Computed values

Within HSE06, rhodium incorporated on the aluminum sublattice in corundum (Al2O3) (charge +1, spin 1/2, about C1 symmetry, nucleus: O with 3 Al at 1.86 to 2.01 Å and 1 Rh at 1.95 Å, 1.95 Å from the atom with the most spin) is found to have a ¹⁷O principal hyperfine coupling constant (smallest in magnitude) of 3.11 MHz, a ¹⁷O HFC principal value A_ii (second largest in magnitude) of 5.40 MHz, a principal component of A(¹⁷O) with the largest absolute value of -28.7 MHz and a core-polarization contribution to the ¹⁷O isotropic hyperfine coupling constant of 7.39 MHz. Within HSE06, the sulfur-silicon pair (S_O–Si_Hf) in monoclinic HfO2 (charge +1, spin 1/2, on the O site with 4 Hf at a mean 2.20 Å, about C1 symmetry, nucleus: O with 3 Hf at 2.04 to 2.14 Å, 5.04 Å from the atom with the most spin) (remark: this charge is never the stable one) is found to have a ¹⁷O principal hyperfine coupling constant (smallest in magnitude) of -0.25 MHz, a ¹⁷O HFC principal value A_ii (second largest in magnitude) of -0.35 MHz, a principal component of A(¹⁷O) with the largest absolute value of -9.66 MHz and a core-polarization contribution to the ¹⁷O isotropic hyperfine coupling constant of 2.50 MHz. Within HSE06, Hf on Zr's site next to Ta on Zr's site in monoclinic ZrO2 (space group P21/c) (charge 0, spin 1/2, about C1 symmetry, nucleus: O with 1 Ta at 2.01 Å and 2 Zr at 2.10 to 2.16 Å, 2.01 Å from the atom with the most spin) is found to have a ¹⁷O principal hyperfine coupling constant (smallest in magnitude) of -0.79 MHz, a ¹⁷O HFC principal value A_ii (second largest in magnitude) of 6.04 MHz, a principal component of A(¹⁷O) with the largest absolute value of 8.60 MHz and a core-polarization contribution to the ¹⁷O isotropic hyperfine coupling constant of -0.24 MHz. Within HSE06, La on Zr's site next to La on Zr's site in HfZrO4 (space group Pc) (polar orthorhombic phase, Hf and Zr in alternate (001) planes, charge -1, spin 1/2, about C1 symmetry, nucleus: O with 1 O at 2.06 Å, 1 Hf at 2.08 Å, 1 Zr at 2.12 Å and 1 La at 2.30 Å, with the most spin) (remark: this charge is never the stable one) is found to have a ¹⁷O principal hyperfine coupling constant (smallest in magnitude) of 24.1 MHz, a ¹⁷O HFC principal value A_ii (second largest in magnitude) of 24.9 MHz, a principal component of A(¹⁷O) with the largest absolute value of -234 MHz and a core-polarization contribution to the ¹⁷O isotropic hyperfine coupling constant of 74.1 MHz.